First-principles data

Task: estimate the DFT (r2SCAN) result for a self-trapped electron polaron in orthorhombic perovskite KCaF₃.
Answer: trapping energy 0.39 eV, level below conduction band 2.51 eV and distortion energy 2.12 eV

Task: estimate the DFT (r2SCAN) result for a (30-1)-oriented surface of SmEr₃S₆ (space group P2₁/m) (top layer S, then 2 S, S and 2 S) (remark: 4f levels left out).
Answer: calculated gap at face 0.66 eV

Q: What does hybrid DFT (HSE06) give for Al on the Mg site (AlMg) in CaMgP₂O₇ (space group P-1) (remark: further charges may be stable)?
A: The transition level above valence band (+1/-1) is 6.32 eV and the transition level below conduction band (+1/-1) is 0.90 eV.

Q: What does hybrid DFT (HSE06) give for the (101) surface of Hf3TiO8 (space group I-42m) (ending in O over Hf, from the bulk band edges)?
A: The electron affinity is 1.89 eV.